DFT results

tetragonal Pb7SnTe8 (P4/mmm) / PET-OMat-S (machine-learned potential) / elastic constant C44 9.64 GPa / Poisson's ratio νH in the Hill approximation 0.290 / longitudinal wave speed cL in a polycrystal 2.823 km/s / aggregate shear-wave velocity VS 1.535 km/s / ΘD (elastic) 155.6 K
tetragonal SrPd2SiAs (I4mm) / PBEsol / bulk resistivity × MFP, basal plane 17.50 10⁻¹⁶ Ω m² / c-axis resistivity scaling figure of merit (ρ0λ) 10.20 10⁻¹⁶ Ω m² / Poisson's ratio νH in the Hill approximation 0.313 / longitudinal wave speed cL in a polycrystal 4.721 km/s / aggregate shear-wave velocity VS 2.465 km/s / ΘD (elastic) 310.3 K
triclinic Na2CdSnSe3S (P1) / DSH / calculated energy gap 3.23 eV
triclinic Cu2Hg2In2TeS5 (P1) / PBEsol / calculated energy gap 0.00 eV
cubic HfNiCuIn (F-43m) / LDA / enthalpy of formation -0.37 eV per atom
Sc2O2S (P-3m1) / SevenNet-0 (machine-learned potential) / elastic constant C44 64.91 GPa / Poisson's ratio νH in the Hill approximation 0.309 / longitudinal wave speed cL in a polycrystal 7.621 km/s / aggregate shear-wave velocity VS 4.006 km/s / ΘD (elastic) 557.5 K
orthorhombic CaScZn4 (Pmmm), +1% biaxial strain parallel to (001) / r²SCAN+D3(BJ) / density of states within about 0.2 eV of the Fermi energy 0.506 states/eV per atom / strain-induced change in total energy 1.586 meV per atom / average of the two in-plane principal stresses (tension taken as positive) 1.350 GPa
cubic Ti6PdCu (Pm-3) / PET-OMAD-S (machine-learned potential) / V/N 15.2 Å³ per atom